Computed values

GaN, Ge_N, charge 0, spin 1/2, about C1 symmetry, nucleus: Ga with 3 N at 1.95 Å and 1 Ge at 2.24 Å, 2.24 Å from the atom with the most spin
functional: HSE06
remark: the isotropic part lacks core polarization
Fermi contact term for ⁶⁹Ga: -67.5 MHz
dipolar hyperfine coupling T(⁶⁹Ga) (A∥ = A_iso + 2T): -1.96 MHz